crystal  space group  system  theory  remark  energy of formation [eV]
orthorhombic Zr$_6$HfSc  Amm2  neutral zirconium-on-scandium antisite defect (Zr$_\text{Sc}$), 32-atom cell, μ$_i$ = μ$_i$(pure element)  GGA-PBEsol  -  0.08
Mg3Y3IrPt2  P31m  neutral N interstitial, 27-atom cell, from the pure elements  DFT-LDA  doubtful: it includes the strain energy of another functional's geometry  -2.20